First-principles data

Y2Ni4Ga3Sn in P-4m2 by r2SCAN meta-GGA => field gradient Vzz (Y) 3.17 ×10²¹ V/m², field gradient's asymmetry (Y) 0.23, field gradient Vzz (Sn) -9.81 ×10²¹ V/m², field gradient's asymmetry (Sn) 0.00
RhYSb in Pnma by r2SCAN meta-GGA => field gradient Vzz (Y) 1.23 ×10²¹ V/m², field gradient's asymmetry (Y) 0.98, field gradient Vzz (Rh) 4.26 ×10²¹ V/m², field gradient's asymmetry (Rh) 0.53, field gradient Vzz (Sb) 7.93 ×10²¹ V/m², field gradient's asymmetry (Sb) 0.18
Ni8Zn in I4/mmm by r2SCAN meta-GGA => field gradient Vzz (Zn) 0.02 ×10²¹ V/m²
IrAuS2 in R-3m by r2SCAN meta-GGA => field gradient Vzz (S) 2.12 ×10²¹ V/m², field gradient's asymmetry (S) 0.00, quadrupole coupling size (S) 3.55 MHz, highest NQR line (S) 1.78 MHz
ordered YIn0.8Ga0.2 in P4/mmm by r2SCAN meta-GGA => field gradient Vzz (Ga) 0.68 ×10²¹ V/m², field gradient's asymmetry (Ga) 0.00, quadrupole coupling size (Ga) 2.81 MHz, highest NQR line (Ga) 1.40 MHz
LaMg5Ru2 in P42/ncm by r2SCAN meta-GGA => field gradient Vzz (La) 36.0 ×10²¹ V/m², field gradient's asymmetry (La) 0.31, quadrupole coupling size (La) 179 MHz, highest NQR line (La) 38.0 MHz, field gradient Vzz (Ru) 11.4 ×10²¹ V/m², field gradient's asymmetry (Ru) 0.72
In2AuLa in I4/mmm by r2SCAN meta-GGA => field gradient Vzz (La) 0.78 ×10²¹ V/m², field gradient's asymmetry (La) 0.00, quadrupole coupling size (La) 3.86 MHz, highest NQR line (La) 0.828 MHz
SnMgP14 in Pnma by r2SCAN meta-GGA => field gradient Vzz (Mg) -1.23 ×10²¹ V/m², field gradient's asymmetry (Mg) 0.61, quadrupole coupling size (Mg) 5.94 MHz, highest NQR line (Mg) 1.67 MHz, field gradient Vzz (Sn) -20.6 ×10²¹ V/m², field gradient's asymmetry (Sn) 0.09